First-principles data

Crystal; Space group; Case; Functional; Remark; Result
Al at the Ir/TaN coincidence phase boundary, (111) plane of Ir against the N-terminated (0001) plane of WC-type TaN; -; most stable interstitial site, one solute atom per 1.02 nm², matched at 16:13 surface cells, rotated by 13.9°, TaN strained by 2.7% and 2.7%; r2SCAN meta-GGA; "not checked against measurements; an idealized interface, with no sites tried inside the TaN"; E_seg vs. substitutional solute in bulk Ir (E_seg < 0: segregation favored) -0.55 eV
4H-SiC; -; complex formed by Mg incorporated on the Si sublattice and vanadium incorporated on the Si sublattice, 4H polytype, charge +1, spin 1, on the hexagonal site of Si and the quasi-cubic site of Si, about Cs symmetry, nucleus: Si with 4 C at 1.84 to 1.88 Å, 1.84 Å from the atom with the most spin, mean of 2 alike; DD-PBE0 on HSE06 geometries; the isotropic part lacks core polarization; "²⁹Si isotropic hyperfine coupling constant 12.4 MHz; ²⁹Si dipolar hyperfine coupling T (A∥ = a_iso + 2T) 0.25 MHz"
monoclinic ZrO2; P21/c; Nb on Zr's site next to interstitial O, charge -2, spin 1/2, about C1 symmetry; PBEsol on HSE06 geometries; -; "net spin magnetization summed over all Nb sites 0.67 electrons; net spin magnetization summed over all O sites 0.22 electrons; net spin magnetization summed over all Zr sites 0.11 electrons"
amorphous phase of In-Ga-Zn-O with 1:3:6 cation stoichiometry; -; In atom (bonded to 5 O at 2.07 to 2.34 Å), defect-free, quenched sample 7; r2SCAN with semicore states; "such values missed their lab check, which had only other elements; a learned potential made the glass"; nuclear quadrupole interaction constant C_Q(¹¹⁵In) 235 MHz